Calculated properties

OH-terminated amorphous SiO2 (4.1 OH nm⁻²), C atom (in C4H10OSi; bonded to 3 H and O) of the adsorbed product of the step O-H* + O-Si(nPr)(OMe)2* → (O)2Si(nPr)(OMe)* + MeOH (earlier: Si(nPr)(OMe)3 binds at O-H and loses OMe as MeOH), coverage 0.69 × 10¹⁴ cm⁻² by r2SCAN ΔSCF on r2SCAN+rVV10 geometries (remark: not checked against measurements; one small patch, and a learned potential made the glass; the surface is metastable, as it has a lower form; the product may have lower forms) -> core-level C 1s binding-energy shift (relative to C bonded to 3 H and O in gaseous Si(nPr)(OMe)3) 0.19 eV, initial-state part of the C 1s shift (relative to C bonded to 3 H and O in gaseous Si(nPr)(OMe)3) 0.80 eV, final-state (screening) part of the C 1s shift (relative to C bonded to 3 H and O in gaseous Si(nPr)(OMe)3) -0.61 eV